{"compound": "orthorhombic SrMgSi", "space_group": "Pnma", "system": "Sc_Sr, on 1 of 16 sublattice sites", "method": "DFT-PBEsol", "calculated energy gap between occupied and unoccupied states [eV]": 0.000}
{"compound": "TaPt4", "space_group": "I4/m", "system": "(100) surface, 12.5 Å film", "method": "r2SCAN+SOC", "electronic density of states near the Fermi level (within about 0.2 eV) [states/eV per atom]": 0.645}
{"compound": "TaRhNiCu", "space_group": "I-4m2", "system": "(100) surface, 5.7 Å film", "method": "DFT-PBEsol", "WF [eV]": 4.7}
{"compound": "orthorhombic AgNbSeS2", "space_group": "Cmc21", "method": "DFT-PBEsol", "calculated E_g [eV]": 0.0}
{"compound": "hexagonal CaSb", "space_group": "P-62m", "system": "Cd_Sb (site 2 of 2), on 1 of 18 sublattice sites", "method": "PET-OMAD-S (machine-learned potential)", "substitution energy [eV]": 1.0}
{"compound": "tetragonal RhPtNiAl3", "space_group": "P4mm", "system": "neutral N_i, 24-atom supercell, referenced to the pure elements", "method": "hybrid DFT (HSE06)", "remark": "doubtful: it includes the strain energy of another functional's geometry", "formation energy [eV]": 1.2}
{"compound": "Ta2Pd9Au", "space_group": "P4/mmm", "system": "neutral Pd-on-Ta antisite, 24-atom cell", "method": "DFT (r2SCAN)", "average outward displacement of the defect's nearest neighbors [Å]": 0.024, "maximum displacement of a host atom from its unrelaxed position [Å]": 0.112}
{"compound": "trigonal ordered ZnSe0.5Te0.5", "space_group": "P3m1", "method": "DD-r2SCANH", "calculated largest energy gap near the Fermi level [eV]": 1.783, "calculated energy gap between occupied and unoccupied states [eV]": 1.783, "experimental value": "ZnSe0.5Te0.5 (alloy, F-43m): band gap 2.3 eV"}
{"compound": "tetragonal La2Ir4InAs3", "space_group": "P-4m2", "system": "neutral As_i, 30-atom supercell, referenced to the pure elements", "method": "DFT (r2SCAN)", "formation energy [eV]": 1.4}
{"compound": "trigonal SrRuOsO6(11-20)", "space_group": "P312", "system": "slab thickness = 7.9 Å", "method": "mBEEF", "remark": "doubtful: it includes the strain energy of another functional's geometry", "specific surface energy [J m⁻²]": 0.9}
{"compound": "monoclinic Mn2GeBr6", "space_group": "C2/m", "system": "two-dimensional crystal, 1L", "method": "rVV10", "direction-averaged hole mass m_h (harmonic mean) [m_e]": 0.879, "maximum local spin moment [Bohr magnetons]": 4.519}
{"compound": "tetragonal Ag2FeCuAs2O8", "space_group": "P-4", "method": "DFT-PBEsol", "electronic density of states near the Fermi level (within about 0.4 eV) [states/eV per atom]": 0.246, "spin polarization P close to the Fermi level [%]": -75.58, "maximum local spin moment [Bohr magnetons]": 3.508, "excess enthalpy over a mechanical mixture of I-4 AgCuAsO4 and I-4 AgFeAsO4 [meV atom⁻¹]": -12.20}
{"compound": "Ga3PAs2", "space_group": "P3m1", "system": "Te substituting for P (site 2 of 2), 25% Te", "method": "hybrid DFT (HSE06)", "remark": "doubtful: the moment doesn't fit the electron count, so bands are partly filled on this k-mesh", "calculated largest energy gap near the Fermi level [eV]": 0.761, "calculated energy gap between occupied and unoccupied states [eV]": 0.000, "net spin magnetization integrated over the cell [Bohr magnetons]": 0.556, "maximum local spin moment [Bohr magnetons]": 0.110}
{"compound": "rhombohedral MnFe2Ni2(0001)", "space_group": "R-3m", "system": "slab thickness = 8.0 Å", "method": "DFT (LDA)", "WF [eV]": 4.9}
{"compound": "hexagonal YbFe2(10-10)", "space_group": "P63/mmc", "system": "slab thickness = 4.3 Å", "method": "hybrid DFT (HSE06)", "magnetic moment per atom [μB per atom]": 1.8}
{"compound": "tetragonal InBi", "space_group": "P4/nmm", "system": "Sn_Bi, on 1 of 16 sublattice sites", "method": "DFT (r2SCAN)", "remark": "doubtful: it relaxed to a cell whose proportions differ from the given one's by over 8%", "substitution energy [eV]": 0.5}
{"compound": "La3Rh9B2Sb", "space_group": "P-3m1", "system": "F substituting for B, 1 in 4", "method": "DFT-PBEsol", "electronic density of states near the Fermi level (within about 0.4 eV) [states/eV per atom]": 0.722}
{"compound": "tetragonal ordered AlP0.2Sb0.8", "space_group": "I-4", "system": "neutral V_Al (next to 1 P and 3 Sb), 40-atom supercell, referenced to the pure elements", "method": "r2SCAN+D3(BJ)-ATM", "remark": "doubtful", "formation energy [eV]": 3.4}
{"compound": "tetragonal Co3Si", "space_group": "I4/mcm", "method": "HSEsol", "electronic density of states near the Fermi level (within about 0.2 eV) [states/eV per atom]": 0.259, "spin polarization P close to the Fermi level [%]": -20.77, "maximum local spin moment [Bohr magnetons]": 1.754}
{"compound": "trigonal ordered HfS0.75Se1.25", "space_group": "P3m1", "method": "r2SCAN+D3(BJ)", "a-axis length [Å]": 3.709, "c lattice constant [Å]": 24.32}
{"compound": "orthorhombic MoNi2", "space_group": "Cmcm", "method": "SevenNet-0 (machine-learned potential)", "ΔH_f [eV per atom]": -0.1}
{"compound": "rhombohedral Ca3Sb2S4Te2", "space_group": "R-3m", "system": "As_S (next to 3 Ca and 3 Sb), on 1 of 16 sublattice sites", "method": "rVV10", "substitution energy [eV]": 2.2}
{"compound": "NiAl2O4", "space_group": "Imma", "system": "neutral Ni-on-Al antisite (6-fold site), 28-atom cell", "method": "hybrid DFT (HSE06)", "calculated largest energy gap near the Fermi level [eV]": 3.776, "calculated energy gap between occupied and unoccupied states [eV]": 0.000, "net spin magnetization integrated over the cell [Bohr magnetons]": 9, "maximum local spin moment [Bohr magnetons]": 1.682, "experimental value": "undoped NiAl2O4 (spinel, Fd-3m): optical gap 3.34 eV (ceramic, 298 K, UV-Vis absorption)"}
{"compound": "tetragonal Pd4AgZn5", "space_group": "P4/mmm", "system": "Mg_Ag, on 1 of 4 sublattice sites", "method": "DFT-PBEsol", "electronic density of states near the Fermi level (within about 0.4 eV) [states/eV per atom]": 0.275}
{"compound": "cubic USb(001)", "space_group": "Fm-3m", "system": "slab thickness = 9.1 Å", "method": "PET-OMat-S (machine-learned potential)", "specific surface energy [J m⁻²]": 0.7}
{"compound": "monoclinic Y2Zr2O7(010)", "space_group": "C2/m", "system": "slab thickness = 14.1 Å", "method": "hybrid DFT (HSE06)", "calculated E_g^dir [eV]": 5.253}
{"compound": "TaNi14Ga", "space_group": "P4/mmm", "system": "Mn substituting for Ni (site 1 of 5), 1 in 28", "method": "DFT (r2SCAN)", "a-axis length [Å]": 5.027, "c lattice constant [Å]": 7.051, "average distance from the dopant site to its 12 nearest neighbors [Å]": 2.518, "volumetric strain based on volume per atom [%]": 0.727}
{"compound": "SrNiSn2Ge", "space_group": "I4mm", "system": "neutral Sr vacancy, 25-atom cell, from the pure elements", "method": "PET-OMat-S (machine-learned potential)", "formation energy [eV]": 2.6}
{"compound": "W5Mo4", "space_group": "C2/m", "system": "(100) surface, 14.1 Å film", "method": "DFT-PBEsol", "WF [eV]": 4.2}
{"compound": "orthorhombic Ti5Re3", "space_group": "Pmm2", "method": "DFT (r2SCAN)", "Debye temperature from elastic constants [K]": 370.0}
{"compound": "In2PAs", "space_group": "Cm", "system": "(010) surface, 8.5 Å film", "method": "r2SCAN+D3(BJ)-ATM", "electron affinity [eV]": 3.9}
{"compound": "chalcopyrite CdSnAs2", "space_group": "I-42d", "system": "Zr substituting for Sn, 12.5% Zr", "method": "DFT (r2SCAN)", "a-axis length [Å]": 6.144, "c lattice constant [Å]": 12.03, "average distance from the dopant site to its 4 nearest neighbors [Å]": 2.607, "volumetric strain based on volume per atom [%]": -0.078}